Computed values

ordered Sr₀.₅Ca₀.₅ZrO₃ (Imm2) (under an applied pressure of 20 GPa) was studied in DFT-PBE, where its calculated Eg^dir equals 3.862 eV. As measured, unstrained GeO2 (rutile, P42/mnm) has a band gap of 4.68 eV. Within DFT-PBEsol, α-cristobalite GeO2 (P41212) (+0.8% biaxial strain in the (110) plane) is found to have a calculated Eg^dir of 3.382 eV. ordered Cd₀.₂₅Zn₀.₇₅S₀.₅Se₀.₅ (P3m1) (under an applied pressure of 8 GPa) was studied in HSE06+D3(BJ)-ATM, where its calculated Eg^dir equals 1.986 eV. GaAl₂As₂P (P3m1) was studied in r²SCAN+D4, where its calculated Eg^dir equals 1.937 eV.